r2SCAN+rVV10//rev-vdW-DF2 predicts that the reaction TiF* → Ti* + F* on Si-terminated C54-TiSi2(111) (remark: the same calculation in rev-vdW-DF2 missed its lab check) has an activation barrier from the adsorbed reactant of 0.99 eV.
optB88-vdW//rev-vdW-DF2 gives the reaction SiClF2* → SiF2* + Cl* on Ni-terminated δ-Ni2Si(100) (axes b < a < c) (remark: the same calculation in rev-vdW-DF2 missed its lab check) an activation barrier from the adsorbed reactant of 0.48 eV.